Simulation summary

crystal; space group; case; functional; remark; result
Sc₃MnS₆; R3; Pb_Sc (site 1 of 3), on 1 of 9 sublattice sites; SevenNet-0 (machine-learned potential); -; substitution energy E_sub 4.23 eV
ScAuAg; -; (110)-oriented film, approximately 7 Å thick; WC; -; DOS within ~0.2 eV of EF 0.695 states/eV per atom
Sc₄BiSe₃; Pmmm; Bi_Sc× (site 3 of 3), vs. pure elements, 32 atoms/cell; MACE-MPA-0 (machine-learned potential); -; E_f 3.69 eV
hexagonal WSi2; P6222; Cr substituting for W, 1 in 9; PBEsol; -; substitution energy E_sub -0.10 eV
Hf₂Ni₄ZnAl; P3̄m1; -; r²SCAN; -; DOS within ~0.4 eV of EF 0.566 states/eV per atom
Li₂O; Pnma; (010) surface plane, film 9.3 angstroms in thickness; PBEsol; -; γ_surf 0.87 J/m^2
V4InGaC2; P-6m2; (11-20) surface, 4.4 Å film; HSE06; -; work function 4.20 eV
BaScZn2; P4/mmm; (110) surface, 5.0 Å film; PBEsol; -; γ_surf 0.76 J/m^2
PdCo₃SiGe₃; Cm; (010) surface plane, film 3.6 angstroms in thickness; HSE06; -; work function 4.81 eV
CsHgBrI₂; P2₁/m; -; LDA; doubtful: it includes the strain energy of another functional's geometry; formation enthalpy -1.14 eV atom⁻¹
SrRhAl4Si2; P4/mmm; -; r²SCAN+SOC; -; DOS within ~0.4 eV of EF 0.221 states/eV per atom
Ti₈NiIrCo₂; I4/mmm; -; PBEsol; -; mean atomic volume 14.1 A^3/atom
TiVSn₂S₈; P2/m; 2D sheet, N = 2 layers; LDA; doubtful: the cells may differ in a second way, such as a distortion that only some of them made, so their differences needn't come from the stated change; work function 6.18 eV
Ba5NbN4F2; Amm2; -; PBEsol; -; DOS within ~0.4 eV of EF 0.249 states/eV per atom
IrAl₂; P6̄2m; -; r²SCAN; -; formation enthalpy -0.83 eV atom⁻¹
TaMoWReSe₈; Pmm2; -; MS-B86bl; -; DOS within ~0.4 eV of EF 0.406 states/eV per atom